amorphous InGaZnO4 with 6.9 OH per nm², surface Ga atom (bonded to 3 O, and to N of the adsorbate; 0.9 Å below the adsorbate-free surface's top heavy atom) beside the adsorbed product of the step O-H* + O-W(NtBu)2(NMe2)* → (O)2W(NtBu)2* + HNMe2 (earlier: W(NtBu)2(NMe2)2 binds at O-H and loses NMe2 as HNMe2), coverage 0.86 per nm² by PBEsol ΔSCF on r²SCAN+rVV10 geometries (remark: its lab check passed, but had no case like this; one small patch, and a learned potential made the glass; the surface is metastable, as it has a lower form; the product may have lower forms) → Ga 2p3/2 chemical shift referenced to the substrate's own Ga 2p3/2 line 0.47 eV
α-beryllia, diffusion of interstitial He, path: the lowest for long-range travel along one line, charge 0 by PBEsol (remark: not checked against measurements) → lowest eigenvalue of the saddle-point elastic dipole tensor relative to the orientation-averaged ground state (positive for lattice expansion) -4.7 eV, middle eigenvalue of ΔP = P_saddle − ⟨P_ground state⟩, with ⟨ ⟩ the average over orientations (positive for lattice expansion) 6.8 eV, largest principal value of the saddle-point elastic dipole tensor relative to the orientationally averaged ground-state dipole tensor (positive for lattice expansion) 6.8 eV
splitting of SiH3OCH3* into CH3O* and SiH3* on the silicon-terminated (021) face of ZrSi2 (c the shortest axis, b the longest) by optB88-vdW//rev-vdW-DF2 (remark: not checked against measurements) → ΔE_r (each adsorbed species calculated separately) -1.31 eV
low quartz (silicon dioxide), complex formed by a C dopant on an O site and an interstitial K atom, μ_tot(q = +3) = 0 μB, μ_tot(q = +2) = 1 μB by HISS (remark: it has rearranged away from the named sites; the same atoms are lower as another defect; the pair isn't bound at some charges; an unsure charge correction; one vibration describes it poorly; such barriers missed their lab check, and real ones can be far lower) → classical h⁺ capture barrier (CCD curve crossing, q_initial = +2) 0.17 eV, ΔE_b for h⁺ capture (Marcus), initial charge state +2 0.10 eV